DFT results

In2GaVO6 [P-6m2] | HSE06 | calculated VBM–CBM gap 0.8 eV
Mn(NH2)2 [P42/nmc] | r2SCAN+rVV10 | calculated VBM–CBM gap 1.8 eV
RbLi3TiS4 [P-43m] | QSGW | calculated VBM–CBM gap 5.5 eV
PdPb2Se [R-3m] | HSE06 | calculated VBM–CBM gap 0.0 eV